compound, space group, functional, result, expt.
LaCoC2, Amm2, r2SCAN, volumetric mass density 6.77 g/cc; decomposition energy (negative if stable) 21 meV per atom; cohesive energy 6.26 eV atom⁻¹; electronic density of states at the Fermi level N(EF) 0.30 per eV per atom, -
HgF2, P-62m, PBE, volumetric mass density 9.71 g/cc; decomposition energy (negative if stable) 61 meV per atom; cohesive energy 2.18 eV atom⁻¹, HgF2 (Fm-3m): cohesive energy 2.25 eV per atom (heats of formation)
orthorhombic CoVHf, Cmcm, r2SCAN, volumetric mass density 10.92 g/cc; decomposition energy (negative if stable) 48 meV per atom; cohesive energy 5.48 eV atom⁻¹; electronic density of states at the Fermi level N(EF) 0.78 per eV per atom, -
AgPO3, P4122, PBE, volumetric mass density 2.41 g/cc; decomposition energy (negative if stable) 18 meV per atom; cohesive energy 4.59 eV atom⁻¹, -
tetragonal neptunium tetrachloride, I4_1/amd, r²SCAN+rVV10, volumetric mass density 4.92 g/cc; decomposition energy (negative if stable) -67 meV per atom; cohesive energy 4.21 eV atom⁻¹, density 4.95 g/cm³
orthorhombic Ni2Co2FeTh, Cmmm, r2SCAN, volumetric mass density 10.16 g/cc; decomposition energy (negative if stable) 88 meV per atom; cohesive energy 5.08 eV atom⁻¹; electronic density of states at the Fermi level N(EF) 0.69 per eV per atom, -
tetragonal AlCuNaF6, P4mm, r2SCAN, volumetric mass density 3.40 g/cc; cohesive energy 4.50 eV atom⁻¹, -
tetragonal Cd3Pd4Tb, P4/mmm, r2SCAN, volumetric mass density 10.67 g/cc; electronic density of states at the Fermi level N(EF) 0.368 per eV per atom, -